Calculated properties

crystal  theory  remark  hole barrier [eV]
a-HfO2 with a CaPt metal gate  r2SCAN with HSE06 band edges  a learned potential made the glass; doubtful  4.60
a-HfSiO4 with a CdW metal gate  r2SCAN with HSE06 band edges  a learned potential made the glass; doubtful  4.81